Within r2SCAN, the (0001) W₃TaHf₂ surface (#164) is found to have a surface energy of 2.54 J/m2.

Al₄Au₂Os₂Co (#63) was studied in r2SCAN, where its formation energy equals -0.44 eV/atom.

An O interstitial in rocksaline WMgN₂ was studied in r2SCAN, where its binding energy of one added O atom equals -1.35 eV, its volume that one added O atom takes up equals 11.6 Å³ and its change of the cell's net moment with one O atom added equals 0.00 μB.

Within r2SCAN, Hg₂Ta₃Ti₂C₄ (#164) is found to have a shear modulus of 96 GPa and a Young's modulus of 245 GPa.

Co₂LaCaN₂ (#115) was studied in r2SCAN, where its largest atomic moment equals 1.22 μB, its magnetisation equals 0.00 T, its size of the spin polarisation at Fermi level equals 0.00 % and its lead of parallel spins over the best other order equals -26.5 meV per magnetic atom.

Within r2SCAN, Sn₂BeSi₂O₇ (#113) is found to have a magnetic moment of 0.00 μB/atom.

Within HSE06 with spin-orbit coupling, BiY₃O₃ (#12) is found to have an excess of the least direct gap over the band gap by HSE06 with spin-orbit coupling of 0.46 eV and a narrowing of HSE06's band gap by spin-orbit coupling of 0.01 eV.

BeCuAgSiTe₄ (#7) was studied in HSE06+D3, where its volume equals 25.2 Å³/atom.

Ti5V2B6C3 (Cmmm) was studied in r2SCAN, where its bulk modulus equals 261 GPa.

Within r2SCAN, CoLa₂ (#140) is found to have a bulk modulus of 39 GPa.

Within r2SCAN+rVV10, AgMgBeAlTe4 (Pc) is found to have a density of 4.89 g/cm³, an energy above competing phases of 19 meV/atom and a cohesive energy of 3.38 eV/atom.

Within r2SCANh, BeHfMg₁₅Si₁₅As₂₄P₈ (#1) is found to have a calculated band gap of 2.12 eV.